DFT results

formula & case & theory & remark & net Bader charge of the boron atom in the ground state [e] \\
\hline
clean α-Al$_2$O$_3$(0001) & B atom (in BCl2; bonded to 2 Cl, and to O of the surface) of the adsorbed product of the step BCl3 → BCl2* + Cl*, at a coverage of 0.73/nm² & r2SCAN on r2SCAN+rVV10 geometries & the product may have lower forms & 2.19 \\